Calculated properties

[DFT-r2SCAN] Al₄CON₂ (I4̄2m, tetragonal): maximum polar-mode LO frequency ωLO = 945 cm^-1
[DFT-r2SCAN] Be4Si2O7(OH)2 (Cmc21): maximum polar-mode LO frequency ωLO = 3734 cm^-1
[r2SCAN+U and HSE06] ZnSc2VO6 (P1): maximum polar-mode LO frequency ωLO = 821 cm^-1
[r2SCAN+rVV10 and HSE06] Ag(AsF₆)₂ (P1̄, triclinic): maximum polar-mode LO frequency ωLO = 786 cm^-1
[r2SCAN and r2SCAN+rVV10] Ba2CdAs2 (Cmc21): maximum polar-mode LO frequency ωLO = 191 cm^-1
[DFT-r2SCAN] ZrTeO₅ (C2/c, monoclinic): maximum polar-mode LO frequency ωLO = 967 cm^-1
[r2SCAN and r2SCAN+rVV10] ScPSe₂S₂ (P1̄, triclinic): maximum polar-mode LO frequency ωLO = 599 cm^-1
[r2SCAN+U and HSE06] Na₂CoCl₄ (Pnma, orthorhombic): maximum polar-mode LO frequency ωLO = 343 cm^-1
[r2SCAN+U and HSE06] β-KCeF₄: maximum polar-mode LO frequency ωLO = 425 cm^-1
[DFT-r2SCAN] PtIn₈O₈ (Fm3̄m, cubic): maximum polar-mode LO frequency ωLO = 570 cm^-1
[DFT-r2SCAN] Ba2Zn2P2O (C2/m): maximum polar-mode LO frequency ωLO = 448 cm^-1
[r2SCAN and r2SCAN+rVV10] YGaS₃ (Ama2, orthorhombic): maximum polar-mode LO frequency ωLO = 428 cm^-1
[DFT-r2SCAN] Bi₂O₂(SO₃) (P1, triclinic): maximum polar-mode LO frequency ωLO = 1063 cm^-1
[r2SCAN and r2SCAN+rVV10] AgCuIn2Te4 (I-4): maximum polar-mode LO frequency ωLO = 182 cm^-1
[r2SCAN and HSE06] RhRuF₆ (R3̄, rhombohedral): maximum polar-mode LO frequency ωLO = 631 cm^-1
[r2SCAN and r2SCAN+rVV10] AlSe (P6₃/mmc, hexagonal): maximum polar-mode LO frequency ωLO = 349 cm^-1